r2SCAN+U gives SmMoO4 (C2/c) a shortest Mo–O distance of 1.85 Å and a shortest Sm–O distance of 2.35 Å.
DFT (r2SCAN) predicts that rhombohedral CaCd$_2$NpO$_6$ (No. 146) has a shortest Np–O distance of 2.07 Å, a shortest Cd–O distance of 2.22 Å and a shortest Ca–O distance of 2.29 Å.